DFT results

formula	symmetry	system	theory	thermoelectric power (TEP) at 600 K with doping of 1e+18 per cubic centimetre [μV K⁻¹]	thermoelectric power (TEP) at 600 K with doping of 1e+19 per cubic centimetre [μV K⁻¹]	thermoelectric power (TEP) at 600 K with doping of 1e+20 per cubic centimetre [μV K⁻¹]	thermoelectric power (TEP) at 600 K with doping of 1e+21 per cubic centimetre [μV K⁻¹]
beta-PbO	Pbcm, orthorhombic	electrons	HSE06 + SOC	-576	-379	-191	-52